Simulation summary

monoclinic Al$_{2}$Ga$_{2}$GeO$_{8}$ (No. 12) by r²SCAN → heat of formation -2.48 eV atom⁻¹
monoclinic CaLaSr$_{2}$Te$_{4}$ (No. 10) by r2SCAN+rVV10 → R(450 nm) 22 %, R(550 nm) 16 %, R(633 nm) 13 %, R(650 nm) 13 %